- Cs1 Nb1 O8 P2 (space group C2/m): DFT (r2SCAN) electronic dielectric constant 2.98, frequency of the lowest-lying optical mode 36 1/cm, highest Γ-point phonon frequency including LO–TO splitting 1282 1/cm, maximum principal refractive index n_max 1.77, max. principal BEC of Nb 7.72 e
- Ba2Bi4GeS10 (space group P42/mbc): DFT (r2SCAN) electronic dielectric constant 7.43
- sodalite-type Li4Ga3Si3O12Cl: DFT (r2SCAN) electronic dielectric constant 2.53
- Ag1 Ge1 In1 S4 (space group I-4): DFT (r2SCAN) electronic dielectric constant 6.07, frequency of the softest optical mode at the Brillouin-zone center 53 1/cm, highest Γ-point phonon frequency including LO–TO splitting 404 1/cm
- rhombohedral CuScO2: DFT (r2SCAN) electronic dielectric constant 5.50, frequency of the softest optical mode at the Brillouin-zone center 138 1/cm, highest Γ-point phonon frequency including LO–TO splitting 747 1/cm
- Hg1 K2 O2 (space group I4/mmm): DFT (r2SCAN) electronic dielectric constant 3.02
- Ni1 Se1 Si1 (space group Pca21): DFT (r2SCAN) electronic dielectric constant 24.05, frequency of the lowest-lying optical mode 130 1/cm, highest Γ-point phonon frequency including LO–TO splitting 413 1/cm, maximum principal refractive index n_max 4.91, mean Born dynamical charge on Ni -2.78 e
- Rb2SrHfO4 (space group I-4): DFT (r2SCAN) electronic dielectric constant 2.78, frequency of the softest optical mode at the Brillouin-zone center 49 1/cm, highest Γ-point phonon frequency including LO–TO splitting 727 1/cm